Calculated properties

crystal; space group; theory; remark; energy of mixing from Pb2Sn2Se3Te and Pb2Sn2S3Te in the Pmmm structure [meV/atom]
Pb2Sn2Se2STe; Pmmm; HSE06; doubtful: the cell and its end members may not have kept one structure; 0.486